Calculated properties

HSE predicts that Si substituting for P in GaBP2 (P-4m2) (1 in 16) has a calculated widest band gap in the vicinity of the Fermi level of 0.462 eV and a calculated HOMO-LUMO energy gap ΔE<sub>HL</sub> of 0.000 eV.
GGA-PBEsol predicts that Ta<sub>3</sub>SiGe<sub>5</sub> (C2, #5) has a V/N of 15.6 Å³/atom.
PET-OMAD-S (machine-learned potential) predicts that sulfur-site bromine (Br<sub>S</sub>) in vanadium sulfide (V<sub>5</sub>S<sub>4</sub>) (I4/m, #87) (1 in 12) has a substitution energy of 2.23 eV.
HSE predicts that a neutral As vacancy (next to 2 Al and 2 Ga) in Ga5AlN4As2 (Cm) (36-atom cell, from the pure elements) (remark: doubtful: it includes the strain energy of another functional's geometry) has a formation energy E<sub>f</sub> of 0.66 eV.